First-principles data

hexagonal UZr7B16 (P6/mmm), dilute U solute by DFT-r2SCAN → heat of solution of the dopant -0.17 eV, heat of solution of the dopant at saturation 1.62 eV, change of volume by one atom of the dopant 7.1 Å³
hexagonal CaMg7B16 (P6/mmm), dilute Ca solute by DFT-r2SCAN → heat of solution of the dopant 0.11 eV, heat of solution of the dopant at saturation 2.03 eV, change of volume by one atom of the dopant 7.4 Å³, binding energy of the dopant with a vacancy 0.20 eV
orthorhombic Ni8Ir18Sn (Immm), dilute Sn solute by DFT-r2SCAN (remark: with the Sn on Ir) → heat of solution of the dopant 0.13 eV, heat of solution of the dopant at saturation 0.64 eV, change of volume by one atom of the dopant 5.0 Å³, binding energy of the dopant with a vacancy 0.20 eV
triclinic MnNb35N18 (P1), dilute Mn solute by DFT-r2SCAN → heat of solution of the dopant 0.92 eV, heat of solution of the dopant at saturation 0.92 eV, change of volume by one atom of the dopant -2.3 Å³, binding energy of the dopant with a vacancy 0.66 eV
hexagonal Y7ThB16 (P6/mmm), dilute Th solute by DFT-r2SCAN → heat of solution of the dopant 0.85 eV, heat of solution of the dopant at saturation 0.85 eV, change of volume by one atom of the dopant 5.7 Å³, binding energy of the dopant with a vacancy 0.29 eV
cubic Ti16Ru15Cu (Fm-3m), dilute Cu solute by DFT-r2SCAN → heat of solution of the dopant 0.21 eV, change of volume by one atom of the dopant -0.2 Å³, binding energy of the dopant with a vacancy -0.01 eV
rhombohedral Co16Si15As (R3), dilute As solute by DFT-r2SCAN → heat of solution of the dopant 0.64 eV, heat of solution of the dopant at saturation 1.05 eV, change of volume by one atom of the dopant 3.1 Å³, binding energy of the dopant with a vacancy 0.34 eV
cubic ScCu24Al7 (Fm-3m), dilute Sc solute by DFT-r2SCAN → heat of solution of the dopant -0.07 eV, heat of solution of the dopant at saturation 1.01 eV, change of volume by one atom of the dopant 7.1 Å³
hexagonal LaZr35 (P-6m2), dilute La solute by DFT-r2SCAN → heat of solution of the dopant 0.77 eV, heat of solution of the dopant at saturation 0.77 eV, change of volume by one atom of the dopant 8.5 Å³, binding energy of the dopant with a vacancy 0.69 eV
rhombohedral Hf15MoC16 (R-3m), dilute Mo solute by DFT-r2SCAN → heat of solution of the dopant 0.09 eV, heat of solution of the dopant at saturation 0.48 eV, change of volume by one atom of the dopant -5.6 Å³, binding energy of the dopant with a vacancy 0.45 eV
orthorhombic V15RhB16 (Pmm2), dilute Rh solute by DFT-r2SCAN → heat of solution of the dopant 0.73 eV, heat of solution of the dopant at saturation 0.97 eV, change of volume by one atom of the dopant 1.7 Å³, binding energy of the dopant with a vacancy 0.99 eV
monoclinic Ni16Ge15Sb (Pm), dilute Sb solute by DFT-r2SCAN → heat of solution of the dopant 0.40 eV, heat of solution of the dopant at saturation 0.61 eV, change of volume by one atom of the dopant 7.6 Å³, binding energy of the dopant with a vacancy 0.47 eV